Pt_Ti substitutional defect in amorphous Ti42Si8N50, mean over sites by RPBE on r2SCAN geometries (remark: not checked against measurements; a learned potential made the glass; some hops don't start from their lowest state; other atoms move most in some hops; some hops differ from the host atom's; only 2 sites gave a value; sites were chosen for an easy hop of the host's atom) => activation energy of the vacancy hop relative to Ti's own (barrier difference less binding) 0.19 eV